First-principles data

crystal  theory  remark  binding energy per unit area [meV Å⁻²]  vdW gap width [Å]  interface dipole [eV]
CaFI/PtSe2 bilayer  r2SCAN+rVV10  -  11.3  3.67  -0.138
ScOBr/PdS2 bilayer  r2SCAN+rVV10  -  11.0  3.30  -0.0177
Bi2Te3/WS2 bilayer  r2SCAN+rVV10  -  15.3  3.50  -0.0234
CaI2 on PdS2  r2SCAN+rVV10  -  10.4  3.51  -0.0826
MoS2/ZrNBr bilayer  r2SCAN+rVV10  -  15.4  3.44  0.0816
BiOI/PbI2 bilayer  r2SCAN+rVV10  -  9.39  3.77  0.0173
SnO on Bi2Te2S  r2SCAN+rVV10  -  12.0  3.86  -0.0763
PdS2/WSeTe bilayer  r2SCAN+rVV10  -  16.9  3.52  0.0868
GaS on BiOI  r2SCAN+rVV10  -  11.8  3.61  0.0115
W0.5Mo0.5Se2/WS2 bilayer  r2SCAN+rVV10  -  17.6  3.48  -0.0197
In2Se3-tet/PtO2 bilayer  r2SCAN+rVV10  -  14.2  3.01  -0.222
PtTe2/BiI3 bilayer  r2SCAN+rVV10  unreliable, as it has next to no gap  11.6  3.76  0.0378
BiOCl/MoSeTe bilayer  r2SCAN+rVV10  -  13.7  3.59  -0.0362
MoS2/BiTeI bilayer  r2SCAN+rVV10  -  13.4  3.55  0.0696
GaS/ZrNI bilayer  r2SCAN+rVV10  -  13.8  3.67  0.0185
PtTe2/MoTeSe bilayer  r2SCAN+rVV10  -  16.2  3.58  -0.0997
HfS3/HfSSe bilayer  r2SCAN+rVV10  -  15.3  3.41  -0.0826
ZrS2/ZrSe2 bilayer  r2SCAN+rVV10  -  13.7  3.34  0.0132
PdS2/HfSSe bilayer  r2SCAN+rVV10  -  14.9  3.24  -0.0659
HfS2 on PtTeSe  r2SCAN+rVV10  -  14.3  3.34  0.00624
WSSe/HfSe2 bilayer  r2SCAN+rVV10  -  15.8  3.51  -0.0697
PtTeS/BiClTe bilayer  r2SCAN+rVV10  -  13.5  3.42  0.271
GeSe/SnS2 bilayer  r2SCAN+rVV10  unreliable, as it has next to no gap  17.0  3.27  -0.406
WTeS on ZrS2  r2SCAN+rVV10  -  15.6  3.33  -0.0482